{"formula": "ZrSiO4", "sg": "I41/amd", "case": "P on Si's site next to a vacancy of O, charge 0, spin 1/2, about Cs symmetry, nucleus: Zr with 7 O at 2.15 to 2.29 Å, with the most spin", "xc": "HSE06", "remark": "hardly checked against measurements for such a metal; the orbital term is left out, and may be large; the isotropic part lacks core polarization", "axial hyperfine parameter b of ⁹¹Zr (defined by A∥ = a + 2b) [MHz]": -15.8}
{"formula": "a-InGaZnO4 (low density, 5.53 g/cc)", "case": "O atom (neighbours In at 2.15 Å (which has 5 O), In at 2.21 Å (5 O), In at 2.28 Å (5 O), In at 2.28 Å (5 O)), pristine, quenched model 8, 1 eV broadening, energies calibrated against the measured ZnO peak", "xc": "r2SCAN with half a core hole", "remark": "not checked against measurements; a learned potential made the glass", "σ_peak (O K-edge absorption, 1st of 4 peaks) [Mb]": 0.96, "cross section at the 2nd of 4 maxima in the O K-edge NEXAFS [Mb]": 0.99, "O K-edge NEXAFS cross section at the 3rd of 4 maxima [Mb]": 0.99, "O K-edge XAS intensity at the top of peak 4 of 4 (as a cross section) [Mb]": 0.55}
{"formula": "α-cristobalite SiO2(101) surface with 4.9 single silanol groups per nm²", "case": "band of the C-C stretch of CH bonded to two C and Ru (mixed with the bend of CH bonded to two C and Ru; the higher in wavenumber of 2 such; 2 modes per cell) at the reacting site before the step O-Ru(C5H5)* + H2O → O-Ru(OH)* + CpH (earlier: RuCp2 binds at O-H and loses Cp as CpH), computational cell 1.6 nm² in area", "xc": "PBEsol", "remark": "such values missed their lab check in r2SCAN+rVV10", "intensity-weighted band center in the harmonic approximation [1/cm]": 1352}
{"formula": "amorphous In-Ga-Zn oxide (In:Ga:Zn = 1:1:4)", "case": "metal atom (of those within 4 Å) whose 1s level changes most at interstitial H (charge +1)", "xc": "HSE06 ΔSCF on r2SCAN geometries", "remark": "not checked against measurements; a learned potential made the glass; without the cell's charged background, about 0.2 eV higher per unit of positive charge; some sites include a lasting rearrangement of the glass", "mean Ga 2p core-level binding-energy shift over 4 Ga sites (relative to the Ga mean in the defect-free film) [eV]": 0.37, "lowest Ga 2p binding energy shift among 4 Ga sites with respect to the Ga average in the defect-free film [eV]": 0.12, "highest gallium 2p binding-energy shift among the 4 sites occupied by gallium, with that element's mean in the defect-free film taken as zero [eV]": 0.61, "mean Zn 2p core-level binding-energy shift over 14 Zn sites (relative to the Zn mean in the defect-free film) [eV]": 0.19, "lowest Zn 2p binding energy shift among 14 Zn sites with respect to the Zn average in the defect-free film [eV]": -0.56, "highest zinc 2p binding-energy shift among the 14 sites occupied by zinc, with that element's mean in the defect-free film taken as zero [eV]": 0.86}
{"formula": "cubic Y2O3", "case": "Zn(Y), charge 0, spin 1/2, on the Y site with 6 O at a mean 2.28 Å, about C1 symmetry, nucleus: O with 1 Zn at 2.21 Å and 3 Y at 2.26 to 2.35 Å, 3.08 Å from the atom with the most spin, mean of 2 alike", "xc": "HSE06", "remark": "a lower, rearranged state exists", "PAW-sphere p spin population of the atom [electrons]": 0.026}
{"formula": "Sb adatom on single-layer 1T-PtS2", "xc": "transition-state theory on HSE06//r2SCAN+rVV10", "remark": "the same calculation in r2SCAN+rVV10 missed its lab check on barriers; assumes that the spin changes freely along the path; functionals disagree on its spin; the prefactor is assumed, and may be tenfold off", "rate constant k_hop(25 °C) per path, easiest direction [s⁻¹]": 3.1e+10, "rate constant k_hop(100 °C) per path, easiest direction [s⁻¹]": 1.1e+11, "rate constant k_hop(250 °C) per path, easiest direction [s⁻¹]": 5.3e+11}
{"formula": "TiAlN2", "sg": "I41/amd", "case": "He migration by the interstitial mechanism", "xc": "RPBE on rescaled r2SCAN geometries", "remark": "not checked against measurements", "diffusion barrier along [001] without ZPE correction [eV]": 0.23, "ZPE-corrected migration barrier in the [001] direction (ZPE from r2SCAN) [eV]": 0.19}
{"formula": "AlN", "case": "Ga(Al)–C(N) complex, global-minimum configuration found for each charge state", "xc": "HSE06", "remark": "not checked against measurements", "relaxation volume in charge state 0 [Å³]": 5.7, "biaxial strain coefficient of the formation energy, (001) plane, tensile strain positive, charge state q = 0 [meV/%]": -158, "rate of change of the formation energy with uniaxial-stress tensile strain along [100], q = 0, lowest value over orientations [meV/%]": -62, "maximum ∂E_form/∂ε over orientations, uniaxial tension along [100] with lateral relaxation, charge state 0 [meV/%]": -52}